Calculated properties

Compound; Symmetry; System; Functional; Displacement of Ru from the lattice site [Å]
wurtzite aluminum nitride; P63mc; Ru dopant on an Al site, -2 charge state with 3 unpaired e⁻; r2SCAN meta-GGA; 0.29